Relaxed structures from a DFT study of these cases:
- an O vacancy with added 2 H near the interface of Al2SiO5 on GaN(0001)
- an O vacancy near the interface of Al2SiO5 on GaN(0001)

They can include metastable forms and reference structures, such as a clean host or a free molecule. Learned potentials proposed many of the starting structures, and made any amorphous part.

A periodic cell (Al30Ga75H6N75O75Si15, charge +2), relaxed in r2SCAN:
276
Lattice="11.4785 0 0 -0.4415 11.47 0 0.5053 -0.5656 23.5528" pbc="T T T"
N 3.605 0.933 0.034
N 7.256 8.605 0.042
N 1.009 10.142 0.039
N 0.475 1.669 0.054
N 2.745 3.951 0.056
N 8.095 5.559 0.082
N 10.3 7.849 0.064
N 9.394 10.879 0.076
Ga 8.475 0.732 0.498
Ga 5.394 1.464 0.55
Ga 10.69 2.999 0.649
Ga 7.636 3.754 0.623
Ga 1.449 5.289 0.639
Ga 9.9 6.017 0.638
Ga 3.652 7.543 0.56
Ga 5.869 9.827 0.584
Ga 2.824 10.561 0.617
Ga 2.25 2.196 0.7
Ga 4.49 4.563 0.678
Ga 6.718 6.836 0.651
Ga 0.605 8.333 0.669
Ga 8.954 9.088 0.735
Ga -0.319 11.384 0.728
N 8.482 0.701 2.478
N 5.412 1.452 2.502
N 3.637 7.566 2.544
N 5.864 9.889 2.539
N 2.305 2.201 2.621
N 10.695 2.983 2.591
N 7.619 3.749 2.552
N 4.521 4.511 2.602
N 1.448 5.291 2.584
N 9.843 6.045 2.583
N 6.738 6.814 2.597
N 0.579 8.337 2.597
N 8.962 9.107 2.647
N 2.772 10.627 2.568
N -0.332 11.385 2.641
Ga 6.735 0.193 3.199
Ga 3.654 0.932 3.225
Ga 8.929 2.467 3.211
Ga 5.851 3.234 3.203
Ga 2.758 3.998 3.239
Ga 11.157 4.768 3.232
Ga 8.067 5.539 3.22
Ga 4.965 6.305 3.218
Ga 1.9 7.064 3.246
Ga 7.174 8.601 3.229
Ga 4.095 9.349 3.198
Ga 9.362 10.907 3.24
Ga 0.537 1.707 3.267
Ga 10.291 7.824 3.251
Ga 1.015 10.121 3.253
N 5.852 3.237 5.149
N 6.733 0.194 5.156
N 3.649 0.943 5.177
N 0.545 1.706 5.211
N 8.934 2.47 5.156
N 2.76 3.996 5.186
N 11.156 4.763 5.175
N 8.063 5.531 5.164
N 4.963 6.295 5.163
N 1.883 7.067 5.187
N 10.282 7.836 5.193
N 7.169 8.602 5.176
N 4.086 9.36 5.157
N 1.001 10.131 5.197
N 9.371 10.904 5.185
Ga 11.581 -0.082 5.846
Ga 8.493 0.703 5.834
Ga 5.409 1.469 5.82
Ga 2.319 2.214 5.832
Ga 10.691 2.985 5.822
Ga 7.614 3.745 5.808
Ga 4.533 4.511 5.812
Ga 1.442 5.28 5.816
Ga 9.831 6.043 5.804
Ga 6.728 6.806 5.798
Ga 3.656 7.576 5.812
Ga 0.571 8.349 5.839
Ga 8.939 9.11 5.81
Ga 5.842 9.877 5.812
Ga 2.768 10.629 5.835
N 9.84 6.046 7.745
N 6.72 6.799 7.741
N 11.569 -0.09 7.813
N 8.497 0.708 7.787
N 5.4 1.485 7.772
N 2.308 2.209 7.796
N 10.686 2.985 7.775
N 7.615 3.744 7.753
N 4.532 4.507 7.766
N 1.447 5.283 7.763
N 3.655 7.573 7.754
N 0.584 8.366 7.792
N 8.942 9.105 7.763
N 5.833 9.88 7.769
N 2.758 10.631 7.801
Ga 6.721 0.207 8.382
Ga 3.653 0.941 8.425
Ga 0.521 1.706 8.401
Ga 2.768 4.008 8.393
Ga 11.159 4.767 8.373
Ga 8.061 5.528 8.372
Ga 4.957 6.291 8.405
Ga 1.904 7.068 8.4
Ga 10.288 7.834 8.37
Ga 7.168 8.582 8.364
Ga 4.071 9.336 8.434
Ga 9.346 10.88 8.442
Ga 8.92 2.5 8.464
Ga 5.872 3.266 8.458
Ga 0.999 10.146 8.475
N 6.699 0.226 10.328
N 11.175 4.763 10.335
N 8.084 5.56 10.284
N 1.921 7.065 10.343
N 10.336 7.834 10.313
N 7.15 8.576 10.305
N 3.644 0.94 10.4
N 0.5 1.698 10.37
N 8.925 2.506 10.433
N 5.874 3.278 10.42
N 2.751 4.005 10.364
N 4.944 6.271 10.366
N 4.06 9.31 10.396
N 9.296 10.865 10.431
N 0.99 10.178 10.505
Ga 9.835 6.059 10.839
Ga 2.277 2.213 10.877
Ga 1.452 5.303 10.931
Ga 6.726 6.779 10.877
Ga 0.606 8.33 10.948
Ga 5.844 9.873 10.86
Ga 11.485 -0.063 11.019
Ga 8.426 0.741 10.993
Ga 5.409 1.501 10.962
Ga 10.684 3.009 10.974
Ga 4.521 4.507 11.01
Ga 8.919 9.016 10.997
Ga 3.666 7.527 11.125
Ga 2.82 10.622 11.108
Ga 7.639 3.841 11.354
H 9.013 8.629 12.477
O 5.92 10.161 12.636
O 9.86 5.787 12.739
O 6.771 6.468 12.711
O 2.171 2.097 12.76
O 1.243 5.46 12.849
O 1.031 8.183 12.787
O 11.06 0.356 12.89
O 8.222 0.904 12.94
O 5.335 1.658 12.906
O 11.071 3.171 12.905
O 4.163 4.152 12.889
O 3.631 7.096 12.935
O 3.285 10.595 12.904
Al 11.192 4.856 13.423
Al 8.213 5.514 13.388
Al 0.551 1.775 13.514
Al 3.766 2.264 13.59
Al 2.142 6.727 13.744
Al 9.535 0.045 13.843
Al 6.746 1.249 13.868
O 8.098 9.974 14.03
Si 6.447 9.921 14.079
Si 0.553 8.832 14.195
Al 6.327 7.021 14.339
Si 4.236 4.777 14.396
O 10.487 8.953 14.432
Si 2.823 10.869 14.393
O 1.322 10.223 14.464
O 8.119 7 14.628
O 3.341 0.975 14.751
O 8.566 4.435 14.837
O 5.915 8.619 14.829
O 5.569 5.526 14.915
Al 8.87 8.57 14.86
O 6.453 -0.202 14.973
H 7.697 3.222 14.962
O 4.049 3.278 15.1
O 2.937 5.547 15.061
O 1.102 7.535 15.1
O 0.663 1.648 15.199
O 7.053 2.453 15.181
O 11.108 5.218 15.207
O 9.619 0.628 15.425
O 3.572 10.319 15.82
Si 9.687 4.724 15.946
H 6.272 4.669 16.164
Al 11.534 6.717 16.433
O 8.657 9.166 16.43
Al 1.015 0.731 16.556
Al 3.482 2.343 16.61
Al 5.145 11.067 16.604
O 5.256 1.459 16.667
O 10.032 3.307 16.713
O 1.736 3.463 16.813
Si 6.566 2.42 16.879
Al 2.717 5.016 16.865
O 9.627 6.072 16.892
O 0.726 10.498 16.866
Al 9.519 1.278 16.959
O 6.481 4.107 16.963
O 2.621 0.935 17.321
O 1.439 6.135 17.388
Al 2.641 10.611 17.409
O 7.848 1.596 17.476
Al 11.662 3.199 17.54
O 11.125 8.077 17.461
O 3.93 3.864 17.639
O 3.889 6.614 17.635
O 6.694 6.736 17.648
O 6.526 10.19 17.657
O 11.258 1.355 17.829
Si 8.134 9.691 17.807
Si 0.372 9.368 17.992
O 9.366 -0.315 18.213
Al 8.409 6.733 18.203
O 2.019 9.019 18.179
O 4.214 10.817 18.191
Al 2.4 7.28 18.417
Al 5.394 4.17 18.528
Si 5.313 6.929 18.459
O 6.168 2.644 18.753
O 8.348 8.438 18.822
O 11.267 4.104 18.96
O 8.797 5.297 19.23
O 5.019 8.336 19.184
Al 5.457 10.078 19.187
O 11.231 10.169 19.214
Al 10.735 0.122 19.262
Al 7.518 1.729 19.385
O 9.13 2.554 19.47
O 5.351 5.614 19.505
Si 9.781 4.101 19.603
O 7.14 0.076 19.964
O 2.093 6.939 20.026
O 10.679 0.921 20.884
O 5.358 10.02 21.049
O 7.545 2.102 21.249
O 10.199 3.831 21.22
O 1.739 -0.373 21.287
O 1.472 2.563 21.299
O 4.742 2.691 21.268
O 2.374 4.72 21.307
O 9.414 7.272 21.288
O 6.363 7.502 21.333
O 2.935 9.05 21.349
O 8.056 9.833 21.338
O 6.665 4.475 21.401
O 0.249 8.641 21.446
Al 9.422 2.187 21.485
Al 5.661 5.901 21.531
O 0.345 6.027 21.482
Si 2.42 6.356 21.492
O 4.058 6.702 21.495
Si 6.767 10.769 21.479
Al 0.515 4.229 21.628
Al 4.604 8.457 21.573
Al 7.954 8.115 21.696
Al 0.84 0.998 21.752
Si 6.259 2.995 21.829
Al 3.123 3.2 21.759
Si 1.527 9.596 21.818
Si 10.898 7.309 21.864
H 4.065 0.338 22.566
H 8.583 5.013 22.614
H 9.909 10.23 22.61
N 7.19 -0.323 23.235
N 9.449 1.95 23.383
N 2.337 6.52 23.376
N 6.33 2.718 23.54
N 11.712 4.167 23.528
N 5.497 5.717 23.529
N 4.645 8.75 23.506

A periodic cell (Al30Ga75H6N75O75Si15, charge +2), relaxed in r2SCAN:
276
Lattice="11.4785 0 0 -0.4415 11.47 0 0.5053 -0.5656 23.5528" pbc="T T T"
N 3.602 0.93 0.044
N 1.008 10.137 0.04
N 0.475 1.664 0.06
N 2.724 3.957 0.085
N 8.086 5.553 0.088
N 10.297 7.843 0.062
N 7.255 8.602 0.055
N 9.391 10.873 0.086
Ga 8.472 0.726 0.511
Ga 5.394 1.468 0.545
Ga 7.622 3.744 0.616
Ga 1.432 5.29 0.638
Ga 9.892 6.009 0.628
Ga 6.71 6.829 0.65
Ga 3.651 7.536 0.558
Ga 5.87 9.833 0.583
Ga 2.821 10.562 0.614
Ga 2.247 2.193 0.706
Ga 10.69 2.999 0.654
Ga 4.495 4.547 0.656
Ga 0.601 8.33 0.66
Ga 8.955 9.082 0.737
Ga -0.322 11.38 0.727
N 8.474 0.701 2.492
N 5.404 1.453 2.506
N 3.625 7.566 2.545
N 5.857 9.893 2.543
N 2.294 2.2 2.629
N 10.687 2.985 2.6
N 7.61 3.75 2.555
N 4.514 4.509 2.595
N 1.431 5.296 2.589
N 9.831 6.045 2.581
N 6.729 6.815 2.6
N 0.568 8.339 2.593
N 2.762 10.629 2.569
N -0.343 11.387 2.644
N 8.955 9.108 2.652
Ga 6.725 0.197 3.2
Ga 3.648 0.935 3.22
Ga 8.918 2.472 3.212
Ga 5.843 3.236 3.199
Ga 2.748 4.002 3.224
Ga 11.143 4.771 3.232
Ga 8.056 5.538 3.214
Ga 4.954 6.302 3.207
Ga 1.886 7.067 3.239
Ga 10.28 7.822 3.245
Ga 7.164 8.602 3.222
Ga 4.085 9.351 3.187
Ga 1.004 10.123 3.244
Ga 9.352 10.909 3.241
Ga 0.526 1.709 3.266
N 4.07 9.368 5.149
N 6.721 0.206 5.161
N 3.636 0.951 5.178
N 0.527 1.713 5.215
N 8.916 2.481 5.166
N 5.842 3.244 5.154
N 2.743 4.001 5.177
N 11.133 4.769 5.182
N 8.047 5.538 5.166
N 4.947 6.3 5.16
N 1.863 7.073 5.184
N 10.262 7.839 5.192
N 7.154 8.609 5.174
N 0.982 10.138 5.191
N 9.354 10.914 5.191
Ga 11.566 -0.075 5.841
Ga 8.478 0.716 5.839
Ga 5.395 1.479 5.819
Ga 2.302 2.22 5.822
Ga 10.673 2.99 5.824
Ga 7.599 3.759 5.815
Ga 4.515 4.513 5.796
Ga 1.424 5.281 5.801
Ga 9.81 6.05 5.808
Ga 6.713 6.813 5.786
Ga 3.638 7.584 5.791
Ga 0.549 8.357 5.825
Ga 8.924 9.118 5.803
Ga 5.827 9.888 5.793
Ga 2.75 10.637 5.819
N 6.697 6.817 7.737
N 3.628 7.586 7.738
N 5.813 9.9 7.748
N 11.55 -0.079 7.811
N 8.48 0.731 7.804
N 5.382 1.501 7.781
N 2.283 2.217 7.791
N 10.661 2.993 7.784
N 7.598 3.776 7.776
N 4.508 4.508 7.754
N 1.421 5.283 7.751
N 9.81 6.057 7.76
N 0.553 8.379 7.781
N 8.922 9.119 7.759
N 2.733 10.642 7.785
Ga 7.142 8.607 8.341
Ga 6.701 0.215 8.38
Ga 3.627 0.948 8.41
Ga 0.5 1.715 8.4
Ga 2.745 4.012 8.38
Ga 11.135 4.776 8.371
Ga 8.031 5.565 8.393
Ga 4.928 6.295 8.365
Ga 1.868 7.073 8.356
Ga 10.262 7.847 8.37
Ga 4.055 9.357 8.399
Ga 9.33 10.893 8.437
Ga 8.897 2.526 8.48
Ga 5.852 3.284 8.453
Ga 0.979 10.156 8.464
N 6.678 0.234 10.329
N 11.146 4.771 10.332
N 8.035 5.637 10.342
N 4.893 6.273 10.317
N 1.859 7.063 10.295
N 10.303 7.846 10.319
N 7.12 8.617 10.275
N 3.616 0.944 10.384
N 0.472 1.705 10.371
N 5.864 3.309 10.434
N 2.726 4.005 10.356
N 4.042 9.333 10.357
N 9.28 10.88 10.429
N 8.884 2.56 10.476
N 0.968 10.185 10.498
Ga 5.38 1.511 10.932
Ga 2.254 2.214 10.876
Ga 1.426 5.303 10.916
Ga 9.83 6.076 10.878
Ga 6.643 6.86 10.866
Ga 0.575 8.341 10.936
Ga 5.816 9.89 10.881
Ga 11.468 -0.057 11.027
Ga 8.41 0.755 10.984
Ga 10.673 3.019 10.995
Ga 4.48 4.516 11.006
Ga 3.587 7.557 10.985
Ga 8.884 9.034 10.984
Ga 2.798 10.625 11.101
Ga 7.59 3.929 11.321
H 8.926 8.585 12.454
H 5.031 6.984 12.707
O 6.071 6.958 12.696
O 5.929 10.091 12.671
O 5.297 1.6 12.842
O 2.175 2.083 12.754
O 1.303 5.409 12.844
O 9.939 5.702 12.757
O 3.597 7.116 12.817
O 1.035 8.132 12.751
O 11.066 0.338 12.911
O 8.22 0.865 12.899
O 11.097 3.141 12.916
O 4.201 4.146 12.906
O 3.276 10.461 12.884
Al 0.572 1.746 13.537
Al 11.276 4.805 13.476
Al 8.37 5.258 13.49
Al 3.761 2.189 13.6
Al 2.191 6.669 13.74
Al 6.721 1.199 13.794
Al 9.527 0.077 13.861
O 8.134 9.972 14.04
Si 6.478 9.889 14.116
Si 0.579 8.764 14.169
Si 4.298 4.687 14.438
O 8.103 6.91 14.359
O 10.51 8.8 14.409
Si 2.837 10.779 14.378
Al 6.345 6.999 14.453
O 1.32 10.158 14.463
O 3.357 0.875 14.693
Al 8.874 8.497 14.771
O 8.761 4.373 14.925
O 5.637 5.457 14.922
O 6.456 -0.226 14.961
O 6.995 2.427 14.952
O 6.02 8.612 14.964
O 4.052 3.199 15.117
O 3.024 5.531 15.065
O 1.186 7.496 15.073
O 0.722 1.678 15.22
O 11.257 5.183 15.256
O 9.638 0.676 15.436
O 3.6 10.272 15.818
Si 9.84 4.691 16.017
H 6.411 4.598 16.258
Al 0.131 6.729 16.431
O 8.639 9.01 16.378
Si 6.697 2.365 16.496
Al 1.101 0.786 16.589
Al 5.183 11.063 16.605
O 5.331 1.482 16.749
Al 3.595 2.395 16.746
O 10.167 3.314 16.845
Al 2.807 5.058 16.922
O 9.726 6.09 16.887
O 0.808 10.547 16.886
Al 9.559 1.337 16.979
O 1.829 3.477 16.959
O 6.601 3.968 16.999
O 2.718 0.959 17.335
O 7.84 1.67 17.44
O 1.495 6.158 17.409
O 11.19 8.125 17.396
Al 2.696 10.615 17.41
O 4.068 3.931 17.637
O 3.927 6.624 17.638
O 6.749 6.689 17.577
O 6.579 10.194 17.61
Al 0.288 3.198 17.71
Si 8.174 9.663 17.738
O 11.334 1.351 17.883
Si 0.426 9.394 17.983
O 9.416 -0.334 18.133
Al 8.465 6.731 18.18
O 2.065 9.036 18.197
O 4.268 10.804 18.184
Si 5.382 6.916 18.43
Al 2.45 7.305 18.444
Al 5.546 4.129 18.566
O 8.383 8.435 18.79
O 11.327 4.085 19.129
O 5.116 8.337 19.13
O 6.136 2.714 19.23
O 8.837 5.283 19.201
Al 5.531 10.082 19.172
O 11.248 10.154 19.209
Al 10.744 0.102 19.258
Al 7.506 1.739 19.377
O 9.147 2.527 19.457
O 5.439 5.629 19.487
Si 9.775 4.073 19.644
O 7.183 0.045 19.93
O 2.096 6.939 20.038
O 10.673 0.892 20.892
O 5.382 10.013 21.041
O 1.74 -0.38 21.29
O 7.587 2.021 21.309
O 1.45 2.556 21.304
O 10.134 3.811 21.271
O 2.375 4.71 21.307
O 9.41 7.275 21.285
O 6.368 7.502 21.35
O 4.692 2.6 21.394
O 6.653 4.443 21.433
O 0.259 8.629 21.447
O 2.949 9.051 21.354
O 8.075 9.832 21.352
Al 9.413 2.145 21.52
Al 5.678 5.887 21.518
O 0.321 6.012 21.471
Si 2.439 6.343 21.495
O 4.073 6.696 21.482
Si 6.786 10.774 21.473
Al 0.489 4.219 21.592
Al 4.621 8.459 21.591
Al 7.956 8.117 21.712
Al 0.834 0.986 21.756
Si 6.252 2.936 21.776
Al 3.099 3.186 21.791
Si 1.534 9.589 21.817
Si 10.895 7.301 21.859
H 4.065 0.357 22.576
H 8.569 4.995 22.621
H 9.898 10.229 22.62
N 7.191 -0.335 23.242
N 9.458 1.936 23.417
N 2.338 6.518 23.37
N 6.334 2.705 23.528
N 11.704 4.164 23.518
N 5.492 5.714 23.531
N 4.645 8.748 23.516

A periodic cell (Al30Ga75H6N75O75Si15, charge +2), relaxed in r2SCAN:
276
Lattice="11.4785 0 0 -0.4415 11.47 0 0.5053 -0.5656 23.5528" pbc="T T T"
N 3.599 0.927 0.033
N 1.005 10.136 0.033
N 0.484 1.662 0.055
N 2.718 3.962 0.082
N 8.088 5.555 0.071
N 10.293 7.843 0.052
N 7.255 8.614 0.053
N 9.392 10.876 0.078
Ga 8.468 0.724 0.509
Ga 5.395 1.499 0.499
Ga 7.586 3.739 0.564
Ga 4.526 4.513 0.589
Ga 1.437 5.293 0.636
Ga 9.888 6.008 0.624
Ga 3.65 7.537 0.58
Ga 0.599 8.329 0.65
Ga 5.865 9.84 0.583
Ga 2.82 10.566 0.612
Ga 2.256 2.195 0.702
Ga 10.705 2.997 0.667
Ga 6.724 6.835 0.653
Ga 8.958 9.087 0.734
Ga -0.32 11.382 0.725
N 8.476 0.696 2.486
N 5.407 1.454 2.479
N 7.607 3.746 2.523
N 5.857 9.891 2.54
N 2.3 2.199 2.625
N 10.697 2.982 2.606
N 4.525 4.501 2.554
N 1.437 5.297 2.584
N 9.836 6.042 2.576
N 6.737 6.816 2.597
N 3.628 7.564 2.551
N 0.573 8.336 2.583
N 8.96 9.108 2.648
N 2.765 10.627 2.566
N -0.338 11.387 2.642
Ga 6.723 0.201 3.187
Ga 3.657 0.936 3.211
Ga 8.917 2.473 3.193
Ga 5.845 3.232 3.18
Ga 2.764 4.003 3.207
Ga 11.152 4.769 3.23
Ga 8.059 5.528 3.199
Ga 4.96 6.287 3.189
Ga 1.889 7.064 3.24
Ga 10.285 7.82 3.238
Ga 7.167 8.603 3.219
Ga 4.088 9.351 3.188
Ga 1.009 10.121 3.241
Ga 9.356 10.911 3.237
Ga 0.536 1.708 3.269
N 5.844 3.235 5.139
N 4.955 6.291 5.146
N 4.076 9.363 5.148
N 6.724 0.201 5.152
N 3.643 0.947 5.174
N 0.537 1.711 5.217
N 8.925 2.473 5.152
N 2.754 3.999 5.167
N 11.147 4.763 5.18
N 8.057 5.528 5.155
N 1.873 7.067 5.184
N 10.275 7.836 5.186
N 7.16 8.605 5.169
N 0.99 10.134 5.189
N 9.361 10.915 5.186
Ga 11.574 -0.077 5.837
Ga 8.479 0.711 5.834
Ga 5.401 1.471 5.818
Ga 2.313 2.22 5.821
Ga 10.678 2.986 5.822
Ga 7.602 3.744 5.795
Ga 4.524 4.507 5.792
Ga 1.437 5.276 5.802
Ga 9.822 6.044 5.792
Ga 6.72 6.805 5.774
Ga 3.649 7.577 5.788
Ga 0.564 8.353 5.824
Ga 8.933 9.117 5.787
Ga 5.832 9.885 5.791
Ga 2.759 10.633 5.82
N 7.6 3.748 7.749
N 9.833 6.05 7.745
N 6.714 6.804 7.728
N 3.645 7.577 7.734
N 8.937 9.121 7.738
N 5.82 9.888 7.748
N 11.56 -0.078 7.808
N 8.476 0.719 7.804
N 5.39 1.483 7.784
N 2.293 2.218 7.796
N 10.666 2.989 7.791
N 4.52 4.502 7.753
N 1.438 5.278 7.758
N 0.577 8.373 7.781
N 2.745 10.636 7.788
Ga 8.051 5.528 8.345
Ga 10.276 7.851 8.337
Ga 7.161 8.603 8.321
Ga 6.701 0.195 8.398
Ga 3.632 0.943 8.416
Ga 0.51 1.713 8.404
Ga 2.761 4.011 8.395
Ga 11.155 4.771 8.371
Ga 4.942 6.289 8.367
Ga 1.895 7.066 8.373
Ga 4.063 9.343 8.411
Ga 9.34 10.892 8.427
Ga 8.896 2.512 8.479
Ga 5.858 3.268 8.451
Ga 0.988 10.157 8.46
N 8.078 5.561 10.279
N 4.936 6.271 10.325
N 1.906 7.059 10.315
N 10.318 7.855 10.281
N 7.158 8.605 10.254
N 6.671 0.197 10.367
N 3.611 0.941 10.393
N 0.478 1.712 10.385
N 5.864 3.281 10.421
N 2.746 4.013 10.378
N 11.165 4.777 10.359
N 4.05 9.318 10.369
N 9.289 10.886 10.415
N 8.883 2.537 10.476
N 0.97 10.193 10.492
Ga 9.825 6.084 10.773
Ga 6.726 6.814 10.762
Ga 5.375 1.499 10.946
Ga 2.261 2.222 10.891
Ga 0.599 8.341 10.901
Ga 5.828 9.845 10.905
Ga 11.467 -0.052 11.035
Ga 8.41 0.74 10.986
Ga 10.661 3.018 10.981
Ga 4.517 4.514 11.013
Ga 1.454 5.312 10.954
Ga 8.908 9.043 10.968
Ga 3.649 7.539 11.068
Ga 2.803 10.616 11.098
Ga 7.592 3.899 11.369
H 9.03 8.682 12.463
O 6.647 6.629 12.627
O 0.995 8.134 12.711
O 5.897 9.688 12.706
O 2.141 2.145 12.775
O 9.99 5.996 12.755
O 11.009 0.375 12.924
O 8.155 0.793 12.902
O 5.266 1.576 12.861
O 11.031 3.212 12.915
O 4.267 4.143 12.931
O 1.319 5.409 12.907
H 5.759 6.909 12.925
O 3.691 7.087 12.864
O 3.263 10.505 12.893
H 10.081 6.905 13.097
Al 0.518 1.8 13.532
Al 11.232 4.866 13.474
Al 3.745 2.218 13.62
Al 7.586 5.382 13.678
Al 6.689 1.19 13.825
Al 2.323 6.607 13.793
Al 9.467 0.077 13.894
O 8.098 9.926 14.1
Si 0.602 8.706 14.153
Si 6.428 9.767 14.169
O 1.262 10.147 14.43
Si 2.781 10.804 14.376
Si 4.445 4.691 14.456
O 10.529 8.52 14.452
O 3.276 0.906 14.704
O 8.668 4.5 14.772
O 5.855 5.485 14.774
O 8.032 6.998 14.756
O 6.388 -0.28 14.911
Al 8.885 8.543 14.922
O 6.999 2.407 14.976
O 4.133 3.212 15.143
O 3.202 5.551 15.125
O 1.286 7.478 15.062
O 0.644 1.701 15.218
O 11.163 5.251 15.238
O 5.938 8.597 15.163
O 9.579 0.654 15.479
Al 6.481 7.011 15.592
O 3.539 10.291 15.809
Si 9.694 4.738 15.931
Al 0.146 6.719 16.382
Si 6.645 2.433 16.518
O 8.767 9.198 16.476
Al 5.595 -0.397 16.597
Al 1.046 0.769 16.559
O 10.075 3.322 16.691
O 5.29 1.476 16.763
Al 3.577 2.376 16.755
O 0.756 10.525 16.847
O 1.822 3.482 16.854
O 9.627 6.076 16.895
Al 9.481 1.415 16.986
Al 2.828 5.018 16.951
O 6.575 3.902 17.134
O 2.655 0.949 17.331
O 1.491 6.127 17.375
O 6.642 6.815 17.371
O 11.188 8.073 17.402
Al 2.652 10.617 17.399
O 7.738 1.599 17.452
Al 11.713 3.218 17.535
O 3.892 6.619 17.648
O 6.55 10.192 17.634
O 11.288 1.372 17.827
O 4.016 3.864 17.76
Si 8.149 9.721 17.826
Si 0.383 9.386 17.961
Al 8.515 6.707 18.223
O 2.024 9.032 18.187
O 4.224 10.793 18.172
O 9.333 -0.289 18.273
Si 5.322 6.925 18.431
Al 2.382 7.294 18.431
Al 5.59 4.066 18.573
O 8.291 8.39 18.786
O 11.286 4.125 18.945
O 5.113 8.343 19.12
Al 10.743 0.154 19.248
O 8.81 5.28 19.236
Al 5.482 10.106 19.186
O 11.203 10.168 19.17
O 9.18 2.523 19.273
Al 7.56 1.715 19.351
O 5.572 5.643 19.394
O 6.215 2.799 19.587
Si 9.787 4.046 19.563
O 7.077 0.066 19.933
O 2.079 6.919 20.032
O 10.693 0.901 20.893
O 5.347 10.006 21.053
O 10.178 3.755 21.181
O 1.748 -0.393 21.272
O 7.713 2 21.28
O 1.433 2.563 21.302
O 2.347 4.719 21.314
O 9.392 7.316 21.268
O 8.045 9.857 21.31
O 4.631 2.597 21.386
O 0.254 5.994 21.443
O 4.097 6.667 21.434
O 6.359 7.524 21.362
O 0.251 8.624 21.433
O 2.935 9 21.357
Si 6.256 2.929 21.507
O 6.673 4.482 21.451
Si 2.464 6.346 21.488
Si 6.751 10.788 21.47
Al 9.47 2.125 21.577
Al 0.482 4.225 21.613
Al 5.711 5.904 21.597
Al 4.619 8.448 21.605
Al 7.945 8.149 21.713
Al 0.855 0.981 21.753
Al 3.073 3.192 21.79
Si 10.877 7.3 21.846
Si 1.529 9.576 21.812
H 4.05 0.362 22.566
H 8.556 5.011 22.603
H 9.906 10.232 22.611
N 7.185 -0.339 23.236
N 9.481 1.936 23.445
N 6.339 2.693 23.394
N 2.343 6.523 23.352
N 11.701 4.165 23.523
N 5.496 5.728 23.547
N 4.639 8.741 23.521
